Relaxed structures from a DFT study of interstitial O near the interface of amorphous SiO2 on monolayer MoS2

They can include metastable forms and reference structures, such as a clean host or a free molecule. Learned potentials proposed many of the starting structures, and made any amorphous part.

A periodic cell (H8Mo16O87S32Si41), relaxed in r2SCAN+rVV10:
184
Lattice="12.6898 0 0 0 10.9897 0 0 0 22.2049" pbc="T T T"
S 2.629 2.715 1.482
S 5.834 2.721 1.464
S 8.985 2.707 1.489
S 12.132 2.716 1.472
S 1.028 5.475 1.471
S 4.239 5.468 1.472
S 7.394 5.451 1.504
S 10.561 5.46 1.495
S 2.637 8.198 1.512
S 5.816 8.201 1.491
S 8.982 8.211 1.502
S 12.13 8.195 1.509
S 1.039 10.932 1.479
S 4.22 10.926 1.463
S 7.395 10.949 1.49
S 10.564 10.944 1.492
Mo 1.022 1.779 3.021
Mo 4.254 1.779 2.999
Mo 7.397 1.796 3.041
Mo 10.566 1.792 3.046
Mo 5.803 4.537 3.044
Mo 12.152 4.542 3.039
Mo 2.635 4.578 3.017
Mo 4.232 7.28 3.047
Mo 2.634 10.044 3.045
Mo 5.802 10.037 3.042
Mo 8.984 4.532 3.052
Mo 1.036 7.283 3.053
Mo 7.399 7.288 3.051
Mo 10.556 7.285 3.062
Mo 8.976 10.032 3.053
Mo 12.152 10.029 3.052
S 2.651 2.709 4.476
S 5.801 2.701 4.593
S 8.981 2.701 4.608
S 12.159 2.713 4.588
S 1.049 5.449 4.603
S 7.392 5.449 4.605
S 10.567 5.446 4.606
S 4.216 5.45 4.601
S 2.636 8.207 4.6
S 5.812 8.203 4.599
S 8.971 8.203 4.617
S 12.146 8.2 4.62
S 10.56 10.943 4.594
S 1.048 10.961 4.606
S 4.219 10.975 4.585
S 7.387 10.956 4.604
O 2.694 2.712 5.947
H 4.783 8.701 6.908
O 10.998 1.433 7.131
H 11.764 6.765 7.301
O 4.554 9.536 7.327
H 10.735 0.575 7.481
O 10.884 4.003 7.69
H 10.152 8.37 7.733
O 10.948 6.685 7.807
O 9.62 9.184 7.777
O 0.526 2.764 7.953
O 7.121 9.898 8.016
Si 11.59 2.599 8.073
Si 5.57 10.111 8.445
O 5.177 0.669 8.671
Si 10.748 5.299 8.658
Si 8.334 9.112 8.755
O 3.009 2.165 8.907
O 7.92 7.588 9.112
Si 1.455 2.358 9.227
O 9.249 5.343 9.25
O 5.434 3.142 9.443
Si 4.48 1.848 9.511
O 6.529 5.431 9.494
O 11.286 2.266 9.651
O 0.825 0.938 9.781
O 11.91 5.168 9.774
Si 7.945 6.143 9.804
O 5.44 9.317 9.845
O 8.642 9.834 10.167
Si 5.455 4.517 10.284
O 3.965 5.128 10.268
O 1.217 3.485 10.391
O 11.106 10.763 10.427
Si 12.046 1.09 10.477
O 1.567 6.082 10.459
Si 0.495 4.897 10.722
O 3.629 7.649 10.704
O 4.364 1.54 11.1
Si 3.06 6.201 11.055
Si 4.457 8.959 11.057
Si 9.613 10.715 11.073
O 9.033 1.249 11.155
O 3.385 10.145 11.302
O 8.029 6.104 11.423
O 5.791 4.374 11.872
O 12.345 1.487 12.022
O 10.477 6.01 12.008
Si 3.674 0.516 12.136
O 9.062 3.689 12.194
O 0.096 5.014 12.307
O 6.905 2.152 12.429
Si 8.528 2.168 12.391
Si 9.062 5.314 12.374
O 5.392 8.769 12.374
O 0.668 10.097 12.518
O 2.29 1.169 12.648
O 9.664 10.116 12.584
O 3.049 5.975 12.671
O 12.454 7.633 12.765
Si 0.766 0.691 12.89
Si 11.803 6.161 12.919
Si 5.978 3.312 13.069
O 4.686 0.097 13.338
Si 0.622 8.796 13.473
Si 5.714 9.844 13.55
O 7.231 10.371 13.523
O 8.995 1.368 13.745
O 4.575 2.797 13.707
O 2.143 8.249 13.699
Si 8.78 10.735 13.81
O 8.785 5.622 13.926
Si 2.705 6.763 14.043
O 6.791 3.926 14.342
O 0.4 0.901 14.441
O 11.327 6.023 14.466
O 1.522 6.043 14.916
O 4.067 6.859 14.931
O 12.678 9.305 14.893
O 5.492 9.114 14.964
Si 9.82 6.066 15.08
Si 3.975 2.865 15.217
O 2.735 3.867 15.22
O 9.266 10.119 15.204
O 9.244 7.5 15.549
Si 0.199 10.762 15.584
O 3.471 1.419 15.726
Si 6.68 3.693 15.942
Si 4.755 7.992 15.857
Si 1.726 4.847 15.998
O 5.106 3.437 16.241
O 9.834 5.014 16.306
Si 9.174 8.93 16.29
O 7.519 2.377 16.413
O 11.666 0.261 16.478
O 0.427 3.975 16.473
O 1.54 10.733 16.483
O 3.604 8.738 16.719
O 7.276 4.938 16.803
O 5.855 7.423 16.924
Si 2.591 0.87 16.966
O 7.798 9.158 17.14
O 10.468 8.948 17.244
O 2.374 5.46 17.359
Si 8.756 4.94 17.512
O 9.522 1.146 17.602
O 1.813 2.086 17.69
Si 8.277 2.13 17.839
Si 0.531 3.079 17.85
Si 11.082 0.865 17.85
O 3.571 0.124 18.01
Si 6.6 8.431 17.981
Si 3.791 9.511 18.133
O 11.894 2.23 18.195
O 8.863 3.563 18.352
O 9.073 6.194 18.452
O 5.378 9.368 18.55
O 12.599 8.538 18.745
Si 11.084 9.119 18.727
H 6.696 0.828 18.787
O 7.259 1.585 18.969
O 0.889 4.108 19.05
Si 2.035 5.273 18.952
O 11.194 10.724 19.019
O 2.66 8.913 19.116
O 7.324 7.836 19.3
H 3.873 4.125 19.514
O 1.474 6.631 19.588
Si 8.814 7.255 19.647
Si 1.259 8.229 19.604
O 10.025 8.346 19.698
O 3.371 4.897 19.783
O 8.817 6.56 21.098
O 0.925 8.794 21.078
H 8.07 6.018 21.368
H 1.638 8.769 21.727

A periodic cell (H8Mo16O87S32Si41, charge -2), relaxed in r2SCAN+rVV10:
184
Lattice="12.6898 0 0 0 10.9897 0 0 0 22.2049" pbc="T T T"
S 2.516 2.915 1.298
S 10.409 0.147 1.447
S 4.061 0.161 1.429
S 7.245 0.165 1.435
S 5.665 2.918 1.432
S 8.836 2.92 1.433
S 0.908 5.648 1.447
S 4.059 5.645 1.445
S 5.667 8.404 1.436
S 0.886 0.191 1.465
S 12.026 2.889 1.456
S 7.235 5.646 1.459
S 10.428 5.648 1.472
S 2.483 8.415 1.467
S 8.829 8.398 1.453
S 11.989 8.381 1.454
Mo 4.021 2.031 2.967
Mo 7.262 1.993 2.992
Mo 10.389 1.977 2.996
Mo 1.031 2.072 3.005
Mo 2.486 4.63 2.991
Mo 5.656 4.738 3.001
Mo 8.824 4.732 3.013
Mo 12.023 4.724 3.004
Mo 0.898 7.497 3.012
Mo 4.075 7.509 2.995
Mo 7.245 7.479 3.002
Mo 10.42 7.489 3.019
Mo 5.665 10.241 2.988
Mo 8.814 10.227 3.001
Mo 11.975 10.201 3.005
Mo 2.482 10.251 3.001
S 10.407 0.149 4.534
S 0.889 0.188 4.55
S 4.07 0.187 4.539
S 5.652 2.898 4.542
S 4.053 5.653 4.541
S 5.659 8.409 4.542
S 7.233 0.167 4.553
S 2.544 2.912 4.598
S 8.829 2.903 4.569
S 12.02 2.882 4.551
S 0.917 5.643 4.565
S 7.233 5.649 4.566
S 10.434 5.641 4.558
S 2.487 8.418 4.555
S 8.816 8.398 4.564
S 12.006 8.391 4.585
O 2.686 2.924 6.077
H 10.928 0.981 6.502
H 4.928 9.008 6.57
H 10.997 6.352 6.75
O 10.971 1.203 7.443
O 4.598 9.418 7.383
O 10.857 3.892 7.746
O 10.942 6.539 7.704
H 10.194 8.196 7.733
O 9.65 9.002 7.772
O 0.535 2.677 7.958
O 7.176 9.828 8.042
Si 11.601 2.504 8.113
Si 5.621 10.039 8.447
Si 10.753 5.228 8.648
O 5.244 0.603 8.71
Si 8.39 9.023 8.755
O 3.058 2.108 8.933
Si 1.495 2.312 9.213
O 7.922 7.529 9.194
O 9.284 5.276 9.34
Si 4.524 1.773 9.531
O 5.483 3.066 9.506
O 6.556 5.361 9.562
O 11.362 2.257 9.731
O 0.897 0.904 9.832
O 11.938 5.191 9.758
Si 7.972 6.08 9.858
O 5.47 9.277 9.87
O 8.727 9.769 10.157
Si 5.488 4.439 10.341
O 3.99 5.03 10.344
O 1.26 3.475 10.351
Si 12.113 1.054 10.51
O 1.612 6.062 10.489
O 11.187 10.719 10.486
Si 0.525 4.875 10.685
O 3.721 7.557 10.781
O 4.4 1.454 11.125
Si 3.097 6.128 11.105
Si 4.525 8.89 11.089
Si 9.677 10.657 11.068
O 9.075 1.185 11.17
O 3.427 10.049 11.373
O 8.045 6.041 11.485
O 5.831 4.3 11.935
O 10.506 5.971 12.032
O 12.417 1.435 12.068
Si 3.727 0.437 12.171
O 9.112 3.627 12.223
O 0.126 4.96 12.281
Si 8.585 2.102 12.408
Si 9.102 5.253 12.404
O 5.482 8.717 12.396
O 6.961 2.081 12.469
O 0.732 10.031 12.567
O 9.709 10.05 12.586
O 2.355 1.095 12.709
O 3.056 5.892 12.725
O 12.504 7.575 12.794
Si 0.826 0.627 12.93
Si 11.849 6.1 12.916
Si 6.039 3.236 13.123
O 4.752 0.035 13.372
Si 0.672 8.729 13.516
Si 5.783 9.786 13.578
O 7.295 10.322 13.574
O 9.069 1.307 13.761
O 4.641 2.726 13.778
O 2.183 8.168 13.765
Si 8.854 10.673 13.823
O 8.847 5.55 13.964
Si 2.755 6.683 14.103
O 6.873 3.836 14.391
O 0.457 0.835 14.483
O 11.399 5.942 14.47
O 4.146 6.785 14.947
O 0.033 9.242 14.933
O 1.607 5.971 15.025
O 5.557 9.045 14.986
Si 9.9 5.993 15.1
O 9.357 10.052 15.21
Si 4.061 2.792 15.297
O 2.829 3.804 15.323
O 9.342 7.436 15.567
Si 0.269 10.695 15.627
O 3.555 1.346 15.803
Si 4.835 7.914 15.879
Si 6.776 3.61 15.995
Si 1.825 4.781 16.113
O 5.207 3.354 16.301
O 9.929 4.934 16.317
Si 9.249 8.869 16.304
O 11.755 0.209 16.535
O 7.616 2.295 16.47
O 1.624 10.648 16.5
O 0.523 3.907 16.574
O 3.682 8.647 16.744
O 7.381 4.861 16.835
O 5.944 7.34 16.931
Si 2.664 0.777 17.029
O 7.856 9.094 17.123
O 10.524 8.907 17.273
Si 8.865 4.869 17.539
O 2.469 5.386 17.477
O 9.606 1.06 17.669
O 1.867 1.974 17.755
Si 11.169 0.79 17.919
Si 8.374 2.063 17.902
Si 0.616 2.996 17.945
Si 6.689 8.347 17.996
O 3.632 0.009 18.063
Si 3.864 9.397 18.174
O 11.964 2.162 18.269
O 8.99 3.495 18.375
O 9.198 6.144 18.438
O 5.455 9.262 18.572
O -0.001 8.447 18.677
Si 11.178 9.036 18.747
H 6.732 0.846 18.888
O 7.367 1.547 19.045
O 0.974 4.016 19.146
Si 2.108 5.197 19.069
O 2.739 8.767 19.135
O 11.298 10.635 19.066
O 7.444 7.765 19.294
Si 1.303 8.152 19.625
O 1.474 6.546 19.669
Si 8.916 7.163 19.672
O 10.14 8.25 19.724
O 3.481 4.791 19.803
H 3.522 4.742 20.765
O 0.892 8.816 21.02
O 8.76 6.386 21.051
H 9.489 6.237 21.67
H 1.496 8.782 21.779

A periodic cell (H8Mo16O87S32Si41, charge -2), relaxed in r2SCAN+rVV10:
184
Lattice="12.6898 0 0 0 10.9897 0 0 0 22.2049" pbc="T T T"
S 2.15 2.789 1.436
S 3.76 5.585 1.422
S 3.715 0.047 1.487
S 0.562 0.075 1.515
S 6.906 0.08 1.49
S 10.081 0.107 1.513
S 5.33 2.82 1.459
S 8.511 2.844 1.489
S 11.683 2.872 1.539
S 6.913 5.594 1.466
S 5.31 8.325 1.489
S 8.502 8.349 1.511
S 0.533 5.602 1.577
S 10.105 5.603 1.556
S 2.116 8.294 1.576
S 11.66 8.318 1.555
Mo 2.192 4.636 2.924
Mo 3.735 1.901 3.008
Mo 6.912 1.92 3.03
Mo 5.322 4.668 3.001
Mo 8.463 4.675 3.044
Mo 3.742 7.37 3.047
Mo 6.905 7.416 3.037
Mo 5.314 10.16 3.045
Mo 0.595 1.918 3.054
Mo 10.084 1.945 3.066
Mo 10.056 7.439 3.104
Mo 2.142 10.147 3.082
Mo 8.479 10.173 3.064
Mo 11.657 10.18 3.071
Mo 11.668 4.708 3.162
Mo 0.516 7.393 3.176
S 0.57 0.099 4.627
S 3.733 0.101 4.605
S 6.887 0.104 4.605
S 10.064 0.11 4.609
S 5.311 2.838 4.562
S 8.477 2.845 4.605
S 11.704 2.836 4.635
S 2.174 2.88 4.563
S 3.696 5.529 4.562
S 6.87 5.583 4.592
S 9.989 5.587 4.64
S 5.313 8.314 4.581
S 8.45 8.345 4.627
S 2.17 8.3 4.654
S 11.618 8.398 4.665
S 0.134 5.82 5.078
O 1.2 5.185 5.936
H 10.955 1.022 6.511
H 4.883 8.935 6.657
H 11.61 6.473 6.838
O 11.075 1.211 7.449
O 4.632 9.381 7.48
H 10.261 8.155 7.614
O 9.712 8.96 7.649
O 11.008 3.918 7.71
O 11.11 6.589 7.684
O 0.674 2.65 7.903
O 7.252 9.812 7.98
Si 11.733 2.525 8.078
Si 5.721 10.042 8.449
Si 10.915 5.268 8.598
O 5.358 0.62 8.655
Si 8.489 9.021 8.675
O 3.182 2.13 8.838
Si 1.624 2.32 9.176
O 8.015 7.549 9.173
O 9.439 5.333 9.276
Si 4.634 1.784 9.478
O 5.603 3.069 9.466
O 6.711 5.344 9.511
O 11.516 2.285 9.701
O 12.079 5.185 9.731
O 1.04 0.919 9.819
Si 8.112 6.092 9.812
O 5.636 9.36 9.921
O 8.87 9.807 10.042
O 1.412 3.491 10.306
Si 5.626 4.447 10.293
O 4.133 5.05 10.286
O 1.753 6.08 10.445
Si 12.246 1.075 10.483
O 11.316 10.744 10.456
Si 0.671 4.89 10.647
O 3.875 7.574 10.709
Si 3.243 6.15 11.046
Si 9.79 10.673 10.998
O 9.187 1.2 11.111
O 4.467 1.465 11.065
Si 4.647 8.909 11.085
O 8.183 6.041 11.441
O 3.526 10.048 11.362
O 5.961 4.311 11.888
O 12.536 1.46 12.042
O 10.64 5.952 11.995
Si 3.826 0.451 12.134
O 9.227 3.626 12.189
O 0.277 4.975 12.247
O 7.073 2.084 12.424
Si 8.698 2.102 12.359
Si 9.231 5.252 12.367
O 5.56 8.708 12.42
O 0.834 10.047 12.535
O 9.779 10.042 12.508
O 2.464 1.104 12.7
O 3.206 5.919 12.667
O 12.614 7.584 12.751
Si 0.932 0.641 12.908
Si 11.98 6.1 12.88
Si 6.163 3.249 13.079
O 4.876 0.073 13.32
Si 0.782 8.737 13.473
Si 5.869 9.804 13.576
O 7.394 10.303 13.579
O 9.178 1.295 13.705
O 4.762 2.748 13.731
O 2.296 8.178 13.714
Si 8.959 10.662 13.769
O 8.976 5.555 13.927
Si 2.874 6.695 14.046
O 6.997 3.85 14.344
O 11.525 5.949 14.435
O 0.544 0.841 14.457
O 4.25 6.801 14.91
O 0.147 9.238 14.896
O 1.72 5.967 14.952
O 5.584 9.11 14.998
Si 10.025 6.002 15.067
O 9.499 10.048 15.148
Si 4.183 2.808 15.251
O 2.933 3.797 15.271
O 9.46 7.442 15.537
Si 0.392 10.688 15.593
O 3.703 1.357 15.766
Si 6.895 3.632 15.949
Si 4.91 7.926 15.864
Si 1.932 4.785 16.049
O 5.322 3.392 16.252
O 10.055 4.953 16.293
Si 9.353 8.883 16.258
O 7.721 2.308 16.422
O 1.773 10.642 16.423
O 11.901 0.185 16.536
O 0.632 3.914 16.521
O 7.506 4.877 16.794
O 3.747 8.598 16.766
O 6.048 7.355 16.883
Si 2.793 0.779 16.973
O 7.943 9.124 17.046
O 10.602 8.925 17.259
O 2.58 5.399 17.408
Si 8.985 4.878 17.511
O 9.732 1.077 17.592
O 1.977 1.969 17.689
Si 8.491 2.065 17.844
Si 11.284 0.797 17.89
Si 0.735 3 17.89
Si 6.793 8.37 17.938
O 3.745 0.01 18.021
O 12.083 2.171 18.233
Si 3.952 9.396 18.168
O 9.101 3.494 18.333
O 9.313 6.132 18.438
O 5.551 9.263 18.538
O 0.101 8.49 18.627
Si 11.271 9.054 18.726
H 6.834 0.85 18.805
O 7.495 1.521 18.986
Si 2.222 5.221 19
O 1.113 4.018 19.087
O 11.374 10.655 19.053
O 7.564 7.797 19.226
O 2.821 8.817 19.159
O 1.567 6.562 19.595
Si 9.014 7.176 19.648
Si 1.38 8.168 19.601
O 3.601 4.849 19.744
O 10.253 8.247 19.708
H 3.665 4.922 20.703
O 8.787 6.435 21.037
O 0.908 8.765 21.005
H 9.469 6.267 21.705
H 1.415 8.628 21.826

A periodic cell (H8Mo16O87S32Si41, charge -1, net moment 1 μB), relaxed in r2SCAN+rVV10:
184
Lattice="12.6898 0 0 0 10.9897 0 0 0 22.2049" pbc="T T T"
S 0.653 0.192 1.524
S 3.82 0.2 1.519
S 6.993 0.193 1.512
S 10.175 0.185 1.517
S 5.411 2.942 1.519
S 8.589 2.935 1.515
S 11.764 2.94 1.517
S 2.236 2.951 1.528
S 0.657 5.695 1.469
S 3.815 5.678 1.529
S 7.003 5.682 1.511
S 10.186 5.682 1.532
S 5.406 8.431 1.518
S 8.593 8.437 1.512
S 11.747 8.431 1.525
S 2.249 8.433 1.557
Mo 0.657 2.023 3.077
Mo 3.833 2.026 3.077
Mo 7 2.023 3.071
Mo 10.164 2.017 3.072
Mo 2.198 4.793 3.091
Mo 5.425 4.769 3.076
Mo 8.582 4.762 3.074
Mo 11.793 4.796 3.074
Mo 0.642 7.487 3.08
Mo 3.83 7.505 3.082
Mo 7.008 7.515 3.061
Mo 10.168 7.516 3.078
Mo 2.243 10.285 3.087
Mo 5.407 10.272 3.071
Mo 8.578 10.261 3.068
Mo 11.759 10.267 3.083
S 0.653 0.198 4.641
S 3.829 0.204 4.637
S 6.995 0.192 4.629
S 10.153 0.181 4.617
S 2.24 2.939 4.642
S 5.417 2.94 4.633
S 8.587 2.933 4.631
S 11.761 2.95 4.614
S 0.627 5.708 4.635
S 3.83 5.679 4.644
S 7.006 5.691 4.63
S 10.166 5.68 4.635
S 2.239 8.434 4.639
S 5.424 8.424 4.605
S 8.579 8.43 4.626
S 11.751 8.434 4.643
O 0.56 5.773 6.134
H 4.874 8.915 6.701
H 10.575 0.853 7.07
H 11.916 6.442 7.13
O 11.458 1.222 7.157
O 4.626 9.528 7.405
O 11.01 3.858 7.711
H 10.313 8.201 7.662
O 9.743 8.992 7.691
O 11.176 6.535 7.774
O 0.747 2.702 7.963
O 7.255 9.763 7.978
Si 11.813 2.503 8.059
Si 5.728 10.026 8.46
Si 10.92 5.19 8.641
Si 8.492 8.99 8.697
O 5.419 0.596 8.759
O 3.204 2.07 8.901
O 8.064 7.498 9.15
Si 1.65 2.272 9.244
O 9.425 5.26 9.265
Si 4.666 1.769 9.544
O 5.603 3.071 9.477
O 6.698 5.344 9.514
O 11.484 2.174 9.639
O 1.024 0.85 9.794
O 12.056 5.024 9.792
Si 8.12 6.049 9.815
O 5.607 9.224 9.863
O 8.823 9.775 10.074
Si 5.615 4.451 10.304
O 4.128 5.067 10.276
O 1.415 3.393 10.416
O 11.284 10.668 10.432
Si 12.227 0.991 10.455
O 1.709 5.991 10.466
Si 0.652 4.791 10.725
O 3.747 7.585 10.714
Si 9.772 10.626 11.022
O 9.185 1.16 11.123
O 4.503 1.493 11.137
Si 3.2 6.126 11.053
Si 4.601 8.88 11.054
O 3.545 10.084 11.295
O 8.194 6.004 11.439
O 5.938 4.304 11.897
O 12.504 1.394 12.009
O 10.641 5.916 12.023
Si 3.822 0.443 12.149
O 9.23 3.587 12.188
O 0.259 4.913 12.318
O 7.059 2.071 12.415
Si 8.684 2.07 12.365
Si 9.23 5.21 12.378
O 5.512 8.674 12.388
O 0.825 10.004 12.524
O 9.778 10.005 12.53
O 2.438 1.08 12.677
O 3.195 5.892 12.671
O 12.617 7.534 12.774
Si 0.911 0.6 12.889
Si 11.969 6.06 12.928
Si 6.135 3.224 13.073
O 4.83 0.013 13.351
Si 0.775 8.704 13.478
O 7.364 10.268 13.521
Si 5.845 9.75 13.557
O 9.144 1.258 13.714
O 4.733 2.709 13.72
O 2.296 8.163 13.716
Si 8.921 10.626 13.77
O 8.954 5.498 13.937
Si 2.852 6.67 14.046
O 6.953 3.823 14.35
O 0.525 0.812 14.437
O 11.487 5.932 14.478
O 1.669 5.949 14.92
O 4.213 6.761 14.936
O 0.131 9.214 14.893
O 5.617 9.029 14.974
Si 9.979 5.968 15.089
Si 4.132 2.779 15.229
O 2.897 3.788 15.238
O 9.422 10.011 15.16
O 9.38 7.401 15.54
Si 0.335 10.673 15.58
O 3.617 1.335 15.733
Si 6.841 3.594 15.95
Si 4.886 7.899 15.863
Si 1.875 4.76 16.009
O 5.268 3.34 16.251
O 9.997 4.935 16.331
Si 9.304 8.84 16.263
O 7.679 2.277 16.419
O 11.802 0.169 16.472
O 0.576 3.879 16.471
O 1.68 10.652 16.473
O 3.73 8.634 16.727
O 7.437 4.84 16.807
O 5.992 7.331 16.923
Si 2.732 0.783 16.967
O 7.915 9.085 17.089
O 10.582 8.87 17.23
O 2.505 5.377 17.374
Si 8.911 4.847 17.531
O 9.664 1.034 17.62
O 1.956 1.996 17.696
Si 11.228 0.761 17.855
Si 8.428 2.031 17.85
Si 0.67 2.987 17.851
O 3.704 0.029 18.009
Si 6.738 8.358 17.961
Si 3.916 9.416 18.14
O 12.035 2.132 18.187
O 9.024 3.461 18.354
O 9.207 6.093 18.483
O 5.51 9.283 18.536
O 0.057 8.425 18.641
Si 11.235 9.012 18.701
H 6.849 0.731 18.815
O 7.401 1.501 18.976
Si 2.163 5.184 18.969
O 11.359 10.614 19.011
O 1.019 4.016 19.051
O 2.782 8.829 19.123
O 7.48 7.787 19.274
O 1.608 6.549 19.59
Si 1.366 8.145 19.582
H 3.879 3.932 19.704
Si 8.948 7.178 19.659
O 10.191 8.235 19.681
O 3.492 4.804 19.803
O 0.915 8.738 21.001
O 8.893 6.516 21.113
H 8.067 6.2 21.496
H 1.496 8.661 21.774

A periodic cell (H8Mo16O87S32Si41), relaxed in r2SCAN+rVV10:
184
Lattice="12.6898 0 0 0 10.9897 0 0 0 22.2049" pbc="T T T"
S 0.825 0.064 1.524
S 3.992 0.067 1.52
S 7.172 0.089 1.507
S 10.337 0.082 1.504
S 8.759 2.811 1.532
S 7.152 5.522 1.546
S 10.366 5.529 1.542
S 2.422 8.308 1.549
S 5.599 8.297 1.495
S 8.761 8.306 1.5
S 11.907 8.292 1.504
S 5.562 2.813 1.569
S 11.955 2.812 1.563
S 0.861 5.549 1.594
S 3.966 5.54 1.597
S 2.411 2.864 1.76
Mo 7.174 1.902 3.095
Mo 10.342 1.899 3.092
Mo 5.574 4.642 3.139
Mo 8.763 4.63 3.091
Mo 11.94 4.647 3.13
Mo 0.798 7.421 3.087
Mo 4.029 7.414 3.085
Mo 7.187 7.384 3.057
Mo 10.331 7.383 3.067
Mo 2.412 10.139 3.088
Mo 5.6 10.127 3.053
Mo 8.752 10.135 3.053
Mo 11.908 10.12 3.056
Mo 0.789 1.818 3.154
Mo 4.037 1.82 3.152
Mo 2.413 4.752 3.265
S 10.319 0.044 4.608
S 7.181 0.054 4.624
S 7.193 5.57 4.649
S 10.324 5.566 4.649
S 2.414 8.32 4.639
S 5.633 8.314 4.61
S 8.752 8.308 4.617
S 11.887 8.318 4.632
S 5.594 2.8 4.689
S 8.762 2.804 4.657
S 11.924 2.812 4.665
S 0.747 5.688 4.693
S 4.075 5.686 4.693
S 0.769 10.956 4.664
S 4.05 10.965 4.656
S 2.413 2.228 4.943
O 2.413 3.773 5.163
H 4.84 8.702 6.907
O 11.135 1.347 7.141
H 11.851 6.706 7.281
O 4.605 9.502 7.386
H 10.784 0.534 7.519
O 10.978 3.953 7.678
H 10.239 8.337 7.706
O 11.041 6.637 7.799
O 9.703 9.147 7.753
O 0.635 2.719 7.923
O 7.197 9.847 8.008
Si 11.693 2.552 8.055
Si 5.658 10.075 8.468
Si 10.838 5.25 8.646
O 5.279 0.639 8.685
Si 8.422 9.07 8.739
O 3.104 2.134 8.862
O 8.021 7.546 9.101
Si 1.551 2.322 9.214
O 9.338 5.293 9.238
O 5.518 3.113 9.442
Si 4.566 1.82 9.508
O 6.62 5.397 9.486
O 11.395 2.236 9.637
O 0.926 0.905 9.774
O 11.998 5.121 9.764
Si 8.04 6.101 9.793
O 5.551 9.302 9.882
O 8.736 9.802 10.144
Si 5.542 4.491 10.279
O 4.053 5.104 10.256
O 1.318 3.454 10.371
O 1.652 6.051 10.445
O 11.195 10.735 10.418
Si 12.143 1.056 10.467
Si 0.586 4.861 10.711
O 3.712 7.625 10.684
Si 3.145 6.177 11.041
O 9.115 1.215 11.138
O 4.412 1.525 11.093
Si 4.538 8.928 11.066
Si 9.699 10.682 11.058
O 3.465 10.117 11.3
O 8.121 6.065 11.412
O 5.875 4.348 11.867
O 12.433 1.459 12.011
O 10.566 5.963 12
Si 3.749 0.489 12.135
O 9.143 3.649 12.184
O 0.188 4.976 12.296
O 6.98 2.119 12.409
Si 8.604 2.13 12.376
Si 9.149 5.273 12.367
O 5.445 8.721 12.399
O 0.742 10.063 12.512
O 9.739 10.08 12.569
O 2.367 1.131 12.663
O 3.135 5.951 12.656
O 12.536 7.594 12.753
Si 0.841 0.655 12.891
Si 11.891 6.12 12.912
Si 6.061 3.28 13.06
O 4.774 0.075 13.327
Si 0.699 8.759 13.464
O 7.305 10.318 13.521
Si 5.782 9.81 13.559
O 9.063 1.327 13.73
O 4.657 2.769 13.698
O 2.221 8.218 13.691
Si 8.854 10.694 13.798
O 8.873 5.582 13.919
Si 2.784 6.731 14.032
O 6.88 3.885 14.332
O 0.456 0.864 14.437
O 11.41 5.989 14.458
O 1.6 6.004 14.898
O 4.144 6.828 14.922
O 0.063 9.264 14.884
O 5.541 9.103 14.982
Si 9.903 6.034 15.075
Si 4.059 2.835 15.211
O 2.817 3.835 15.215
O 9.346 10.084 15.192
O 9.319 7.469 15.535
Si 0.275 10.72 15.579
O 3.558 1.387 15.718
Si 6.767 3.657 15.934
Si 4.817 7.958 15.861
Si 1.802 4.813 15.986
O 5.192 3.406 16.231
O 9.921 4.992 16.308
Si 9.24 8.897 16.279
O 7.602 2.339 16.405
O 11.749 0.209 16.485
O 0.506 3.936 16.46
O 1.627 10.695 16.459
O 3.66 8.68 16.735
O 7.363 4.902 16.794
O 5.926 7.386 16.918
Si 2.673 0.833 16.953
O 7.857 9.128 17.118
O 10.522 8.915 17.244
O 2.443 5.435 17.346
Si 8.84 4.905 17.512
O 9.602 1.104 17.596
O 1.89 2.046 17.675
Si 8.36 2.091 17.832
Si 0.61 3.042 17.838
Si 11.162 0.822 17.852
O 3.646 0.084 17.999
Si 6.668 8.399 17.971
Si 3.853 9.47 18.14
O 11.974 2.19 18.186
O 8.95 3.523 18.342
O 9.146 6.151 18.466
O 5.442 9.326 18.548
O 12.669 8.497 18.703
Si 11.154 9.079 18.721
H 6.774 0.795 18.781
Si 2.108 5.244 18.94
O 7.34 1.55 18.962
O 0.969 4.072 19.035
O 11.267 10.683 19.022
O 2.717 8.893 19.131
O 7.402 7.811 19.287
H 3.937 4.088 19.52
O 1.544 6.6 19.578
Si 1.312 8.196 19.593
Si 8.883 7.221 19.652
O 10.106 8.3 19.7
O 3.447 4.874 19.769
O 8.855 6.541 21.11
O 0.919 8.757 21.052
H 8.074 6.052 21.387
H 1.586 8.714 21.749
